Simulation summary

monoclinic Pb4SSeTe2 [C2] by GFN1-xTB (tight binding) → highest zone-centre vibration of the computed cell 257.0 cm⁻¹
orthorhombic Ag2InAsS4 [Ama2] by PET-MAD-S 1.6 (machine-learned potential) → highest zone-centre vibration of the computed cell 357.3 cm⁻¹
orthorhombic PuSn2 [Cmmm] by PET-OMat-S (machine-learned potential) (remark: doubtful: it relaxed to a cell whose proportions differ from the given one's by over 8%) → highest zone-centre vibration of the computed cell 123.0 cm⁻¹
orthorhombic Ag2HgGeO4 [Aem2] by GGA-PBEsol → highest zone-centre vibration of the computed cell 691.5 cm⁻¹, energy relative to the Fmm2 order -0.865 meV/atom
orthorhombic Ag2InSbSe4 [Cccm] by SevenNet-0 (machine-learned potential) → highest zone-centre vibration of the computed cell 151.1 cm⁻¹, energy relative to the I-4m2 order -8.549 meV/atom
tetragonal HfZnMn [I4mm] by PET-OMat-S (machine-learned potential) → highest zone-centre vibration of the computed cell 196.8 cm⁻¹
tetragonal CeAu4ZnGa [P4/nmm] by PET-OMat-S (machine-learned potential) → highest zone-centre vibration of the computed cell 174.3 cm⁻¹, energy relative to the I-4m2 order -0.622 meV/atom
monoclinic MgVF6 [C2/m], C2/m atomic arrangement with 56% mixed pairs by MACE-MPA-0 (machine-learned potential) → highest zone-centre vibration of the computed cell 732.5 cm⁻¹, energy relative to the C2/m order with 100% unlike pairs 77.28 meV/atom
orthorhombic Ag2CdSnS2Se2 [Ama2] by PET-MAD-S 1.6 (machine-learned potential) → highest zone-centre vibration of the computed cell 304.3 cm⁻¹, energy relative to the Fmm2 order 102.6 meV/atom
orthorhombic Sr2CaNP [Imma] by SevenNet-0+D3(BJ) (machine-learned potential) → highest zone-centre vibration of the computed cell 417.0 cm⁻¹
orthorhombic Ge2SnS3 [Pmmn] by PET-OMAD-S (machine-learned potential) → highest zone-centre vibration of the computed cell 225.2 cm⁻¹
Zr3TiSe8 [Imm2] by PET-OMat-S (machine-learned potential) → highest zone-centre vibration of the computed cell 264.1 cm⁻¹, energy relative to the Cmmm order 0.390 meV/atom